Calculated properties

| formula | system | theory | remark | arithmetic mean of the F-H ICOHP over added F atoms bonded to 1 H [eV] | mean BO(F–H) by ICOBI, added F bonded to 1 H |
|---|---|---|---|---|---|
| fluorinated rutile GeO2(110), with 5.6 terminal F and 5.6 bridging F per nm², after adsorbing 0.9 HF per nm² | 1.07 nm² cell | r2SCAN+rVV10 | from a provisional projection; sensitive to the slab's thickness | -9.38 | 0.69 |